| Formula | Space group | System | Theory | Formation energy [eV/atom] |
|---|---|---|---|---|
| Mn3Co | Immm | - | GGA-PBEsol | 0.12 |
| rhombohedral Hg$_4$Zn$_3$Te$_7$ | R3m | R3m-ordered, unlike-pair fraction 29% | r²SCAN | -0.33 |
| monoclinic ScInSe$_3$ | P2/m | - | HSE | -1.01 |
| monoclinic MgRh$_6$Pt | C2/m | - | GGA-PBEsol | -0.11 |